First-principles data

Ga vacancy with added 3 H near the interface of Al2O3 on As-terminated In0.5Ga0.5As(001), 5.4 Å into the In0.5Ga0.5As from interface 1, the upper As-terminated (001) face of In0.5Ga0.5As against Al2O3; HSE06 hybrid DFT (remark: one site in one model; a metastable level; this method missed its lab check); transition level above valence band of In0.5Ga0.5As (+2/+1): 0.11 eV